Task: estimate the transition-state theory on optB88-vdW//r²SCAN+rVV10 result for the reaction O-H* + Hf(NO3)4 → O-Hf(NO3)3* + HNO3 on native cobalt oxide, modelled as wurtzite CoO(0001) with 5.7 bridging OH/nm² (1.40 nm² surface unit cell, gas-phase pressure of 10 Pa) (remark: r2SCAN+rVV10 missed its lab check on sticking probabilities; a lower path may exist; includes a rearrangement of the surface; the adsorbed molecule has a nearly broken bond; this method nearly closes the oxide's gap; with estimated vibrations).
Answer: log10 of the net rate per site in s⁻¹ at 150 °C, ignoring competing reactions -3.3, log10 of the net rate per site in s⁻¹ at 250 °C, ignoring competing reactions -0.5, log10 of the net rate per site in s⁻¹ at 350 °C, ignoring competing reactions 1.4 and log10 of the net rate per site in s⁻¹ at 450 °C, ignoring competing reactions 2.7

Task: estimate the transition-state theory on optB88-vdW//r²SCAN+rVV10 result for the reaction Ru(tmm)(CO)3 → Ru(tmm)(CO)2* + CO* (Ru(tmm)(CO)3 = tricarbonyl(trimethylenemethane)ruthenium) at a full inhibitor layer of octylphosphonic acid (bound by OctPO3H2 → PC8H18O3* + ½ H2; 5.0 per nm²), less one molecule per cell, on clean TiN(100) (1.78 nm² surface unit cell, gas-phase pressure of 10 Pa) (remark: not checked against measurements; from a constrained structure, not a true saddle; its electronic state is in doubt; with estimated vibrations).
Answer: Arrhenius activation energy of the reaction from the adsorbed state at 250 °C 3.46 eV and lg(k/s⁻¹) for the reaction starting from the adsorbed state, 250 °C -22.0

Q: What does rev-vdW-DF2//r²SCAN+rVV10 give for the reaction [C5H14NSi]* + Hf(NMe2)4 → NMe2* + [C5H14NSi]Hf(NMe2)3* (Hf(NMe2)4 = tetrakis(dimethylamido)hafnium) at a full inhibitor layer of (dimethylamino)trimethylsilane (bound by SiMe3(NMe2) → SiC5H14N* + ½ H2; 1.9 per nm²) on bare Ir(111) (1.59 nm² cell) (remark: not checked against measurements)?
A: The ETS − E(separated reactants) is 1.46 eV, the ETS − EIS, with the adsorbed state as initial state (IS) is 2.17 eV and the energy of the adsorbed products relative to the separated reactants is 0.83 eV.

Task: estimate the transition-state theory on rev-vdW-DF2//r²SCAN+rVV10 result for the reaction Mo(C6H6)(C6H6·H)* + H2 → MoH(C6H6)(C6H6·H)* + H* (with that H on an atom that held the fragment) on β-Si3N4(0001) with 6.0 OH and 6.0 NH per nm², carrying the product of O-H* + Mo(C6H6)2 → O-Mo(C6H6)(C6H6·H)* (1.50 nm² surface unit cell, gas-phase pressure of 10 Pa) (remark: not checked against measurements; a by-product's leaving isn't counted; a higher saddle may lie on the way; a lower path may exist; a product has no bond to the surface, and might desorb; other bonds change too; the product can fall back, so it assumes a further step that takes 1 s; the slab has a lower form; with estimated vibrations).
Answer: log10 of the net rate per site in s⁻¹ at 150 °C, ignoring competing reactions -7.6, log10 of the net rate per site in s⁻¹ at 250 °C, ignoring competing reactions -6.8, log10 of the net rate per site in s⁻¹ at 350 °C, ignoring competing reactions -7.4 and log10 of the net rate per site in s⁻¹ at 450 °C, ignoring competing reactions -7.9

Q: What does transition-state theory on optB88-vdW//r²SCAN+rVV10 give for Co(CO)3(NO) adsorbed on a full inhibitor layer of aniline (bound by aniline → C6H6N* + ½ H2; 5.4 per nm²) on Cu(111) (clean surface) (1.48 nm² surface unit cell, gas-phase pressure of 10 Pa) (remark: not checked against measurements; with estimated vibrations)?
A: The log10 of the equilibrium site occupancy (fraction of sites) by the intact molecule at 250 °C, neglecting reactions is -9.9.

Task: estimate the ωB97M-V//r²SCAN+rVV10 result for the reaction MoOCl4 → MoOCl3* + Cl* on aminated monoclinic HfO2(001) surface with 3.8 NH2 and 3.8 OH groups per nm² (all in bridging sites) (1.06 nm² supercell) (remark: r2SCAN+rVV10 missed its lab check on barriers; the saddle may be that of another motion; the slab has a lower form).
Answer: ETS − E(separated reactants) -1.42 eV

Task: estimate the transition-state theory on ωB97M-V//r²SCAN+rVV10 result for the reaction Ru(dmbd)(CO)3 → Ru(dmbd)(CO)2* + CO (Ru(dmbd)(CO)3 = tricarbonyl(2,3-dimethylbutadiene)ruthenium) on Si(100)-(2×1) with one Si–NH2 and one Si–H per dimer and all Si–NH2 sites along the same edge of the row (1.18 nm² surface unit cell, gas-phase pressure of 10 Pa) (remark: r2SCAN+rVV10 missed its lab check on sticking probabilities).
Answer: Arrhenius activation energy of the reaction from the adsorbed state at 250 °C 1.58 eV, lg(k/s⁻¹) for the reaction starting from the adsorbed state, 250 °C -2.1, log kb (base 10, backward reaction, s⁻¹) at 250 °C 6.6 and log10 of the reaction probability at 250 °C -14.6

Task: estimate the transition-state theory on r²SCAN+rVV10 result for Mo(C6H6)2 adsorbed on a full inhibitor layer of butanethiol (bound by BuSH → C4H9S* + ½ H2; 6.1 per nm²), less one molecule per cell, on bare W(110) (1.48 nm² cell) (remark: not checked against measurements; a structure isn't fully relaxed; the reference layer relaxed to a lower form; with estimated vibrations).
Answer: Arrhenius parameter Ea of molecular desorption at 250 °C 0.42 eV, log10(ν_des / s⁻¹) for desorption of the intact molecule at 250 °C 16.4, 150 °C rate constant for desorption as the intact molecule, as log10(k/s⁻¹) 11.5, 250 °C rate constant for desorption as the intact molecule, as log10(k/s⁻¹) 12.4 and 350 °C rate constant for desorption as the intact molecule, as log10(k/s⁻¹) 13.1

Q: What does r²SCAN+rVV10 give for RuO4 adsorbed on α-cristobalite SiO2(101) surface with 4.9 OCH3 groups per nm² (1.63 nm² supercell) (remark: not checked against measurements)?
A: The molecular E_ads, negative for exothermic adsorption is -0.51 eV.

Q: What does r²SCAN+rVV10 give for the reaction O-[C3H9Si]* + Hf(NMe2)4 → O-Hf(NMe2)3* + [C3H9Si]NMe2 (Hf(NMe2)4 = tetrakis(dimethylamido)hafnium) at a full inhibitor layer of (dimethylamino)trimethylsilane (bound by SiMe3(NMe2) → SiC3H9* + C2H6N*; 1.1 per nm²) on Mo(110)-(2×1)-O (0.5 ML, threefold hollow sites) (1.82 nm² supercell) (remark: not checked against measurements; other bonds change too)?
A: The energy of the adsorbed products relative to the separated reactants is -1.15 eV and the overall energy change of reaction from isolated reactants to isolated products is -1.26 eV.

Q: What does transition-state theory on optB88-vdW//r²SCAN+rVV10 give for the reaction [C5H14NSi]* + Hf(NMe2)4 → NMe2* + [C5H14NSi]Hf(NMe2)3* (Hf(NMe2)4 = tetrakis(dimethylamido)hafnium) at a full inhibitor layer of (dimethylamino)trimethylsilane (bound by SiMe3(NMe2) → SiC5H14N* + ½ H2; 1.9 per nm²) on bare c-TaN(100) (distorted) (1.54 nm² surface unit cell, gas-phase pressure of 10 Pa) (remark: not checked against measurements; an upper limit; from a constrained structure, not a true saddle; its electronic state is in doubt; the final products' energy is unknown; the ideal slab's distortion is peculiar to this cell; the true top may be higher; with estimated vibrations)?
A: The log10 of the net rate per site in s⁻¹ at 150 °C, ignoring competing reactions is -28.1, the log10 of the net rate per site in s⁻¹ at 250 °C, ignoring competing reactions is -24.4 and the log10 of the net rate per site in s⁻¹ at 350 °C, ignoring competing reactions is -21.8.

Q: What does optB88-vdW//r²SCAN+rVV10 give for the reaction C5H7N2* + H2O → IMe + OH* at a full inhibitor layer of 1,3-dimethylimidazol-2-ylidene (bound by IMe → C5H7N2* + ½ H2; 3.8 per nm²) on Ru(0001) (clean surface) (1.57 nm² supercell) (remark: r2SCAN+rVV10 missed its lab check on layers' densities and losses)?
A: The ETS − EIS, with the adsorbed state as initial state (IS) is 1.47 eV, the ETS − E(separated reactants) is 0.97 eV, the energy of the adsorbed products relative to the separated reactants is 0.34 eV, the overall energy change of reaction from isolated reactants to isolated products is 1.95 eV, the overall energy change from isolated reactants to isolated products (with annealing of the surface) is 1.28 eV and the desorption energy of the gaseous by-product is 1.61 eV.

Task: estimate the HSE06-D3(BJ)//r²SCAN+rVV10 result for the reaction Hf(NEtMe)4 → Hf(NEtMe)3* + NEtMe* (Hf(NEtMe)4 = tetrakis(ethylmethylamido)hafnium) on amorphous Al2O3 with 7.2 F per nm² (2.22 nm² cell) (remark: not checked against measurements; one patch of a glass that a learned potential made; the slab has a lower form).
Answer: E(adsorbed products) − E(separated reactants), with the surface annealed -4.10 eV